Calculated properties

According to HSE, Al4CdSb4S (space group R3m) has a calculated Eg (direct) of 1.35 eV.